Simulation summary

* Ti2Nb3Ni5 (P4/mmm): PBEsol bulk modulus B0 142 GPa
* AuSnSb (gold tin antimonide) (F4̄3m, no. 216): optB88-vdW formation energy 0.04 eV per atom
* NiVO₄ (nickel vanadium oxide) (C2/m, no. 12), uniaxial [010] strain of -1.5%: PBEsol+DMFT largest lasting magnetic moment of any d shell in the paramagnetic regime 0.910 μB, largest instantaneous d-shell moment m_inst 1.452 μB, ratio of the quasiparticle effective mass to the band mass 3.264
* Sc₄FeCo₃ intermetallic (P4/mmm, no. 123): LDA net spin moment 0.03 μB/atom
* Hf2CoSi2 (C2/m), -1.5% biaxial strain in the (001) plane: PBEsol atomic volume 14.9 Å^3/atom
* Pt5Cu (Cmmm): SevenNet-l3i5 (machine-learned potential) atomic volume 15.1 Å^3/atom
* TaMnAu6 (C2/m): PBEsol minimum optical phonon frequency ω_min at the Γ point (imaginary modes negative) 55.46 cm^-1
* Ga₄AlN₂As₃ (R3m, no. 160): PBEsol density of electronic states g(E) within roughly 0.2 eV on either side of the Fermi level 0.072 states/eV per atom
* SnSe (P63/mmc): LDA (remark: doubtful: it includes the strain energy of another functional's geometry) structural energy difference relative to the Pnma form 63.60 meV atom⁻¹
* Ti₂IrSi₂ (titanium iridium silicide) (P4/mbm, no. 127): SevenNet-0 (machine-learned potential) formation energy -0.92 eV per atom
* Co2NiAl5 (R-3m): MEAM (force field) C44 43.10 GPa, polycrystalline Poisson's ratio ν (Hill average) 0.341, longitudinal sound velocity vl (polycrystalline) 6.085 km s⁻¹, transverse wave speed cT in a polycrystalline solid 2.991 km s⁻¹, ΘD (elastic) 412.9 K
* PtPdSi₂ (platinum palladium silicide) (P4/mmm, no. 123): HSE06 (remark: doubtful: it includes the strain energy of another functional's geometry) structural energy difference relative to the Fm3̄m form 31.25 meV atom⁻¹
* Ba₂IrPtIn₄ intermetallic (Amm2, no. 38): PBEsol (remark: doubtful) density of electronic states g(E) within roughly 0.2 eV on either side of the Fermi level 0.407 states/eV per atom
* Fe₆GaTl intermetallic (P4/mmm, no. 123), +1.5% (001) biaxial strain: HSE06 density of electronic states g(E) within roughly 0.2 eV on either side of the Fermi level 0.379 states/eV per atom, spin polarisation in the vicinity of the Fermi level -36.78 %, maximum local spin moment 3.000 μB
* La2GeBr2 (R-3m), on the lattice of La2SnBr2: HSE06+D3 mean distance to the closest neighbouring atom 3.115 Å, average distance from the Ge site to its 6 nearest neighbors 3.108 Å
* γ′-trinickel aluminide (Pm3̄m, no. 221): LDA net spin moment 0.12 μB/atom; vs experimental value: saturation moment per atom 0.0575 μB (L12)